{"compound": "Sn2SiGe4C", "space_group": "Pm", "method": "r²SCAN", "mean density of states in a window of roughly ±0.4 eV centred on E_F [states/eV per atom]": 0.137, "Sn2Ge5C–Sn2Si5C mixing energy (Pm endmembers as reference) [meV/atom]": -15.42}
{"compound": "PtLa8As3Te4", "space_group": "R-3m", "system": "neutral tellurium vacancy (V_{Te}) (site 2 of 2), 32-atom simulation cell", "method": "optB88-vdW", "mean density of states in a window of roughly ±0.4 eV centred on E_F [states/eV per atom]": 0.673}
{"compound": "Rh2LaP2", "space_group": "Cmme", "method": "r²SCAN", "mean density of states in a window of roughly ±0.4 eV centred on E_F [states/eV per atom]": 0.497}
{"compound": "Ga3PdRh2Sc3", "space_group": "P31m", "method": "vdW-DF3-opt2", "mean density of states in a window of roughly ±0.4 eV centred on E_F [states/eV per atom]": 0.676}